Calculated properties

Q: What does r2SCAN+rVV10 give for PtAu₂Bi₆ (P-31m, #162)?
A: The small-sphere absorption in water over the 400–700 nm range is 13 μm²/μm³ and the small-sphere absorption in water over the 700–1350 nm range is 2.9 μm²/μm³.

Task: estimate the r2SCAN+rVV10 result for SrBi₂Cu₂O₄Te₂ (I4/mmm, #139).
Answer: small-sphere absorption in water over the 400–700 nm range 4.4 μm²/μm³ and small-sphere absorption in water over the 700–1350 nm range 21 μm²/μm³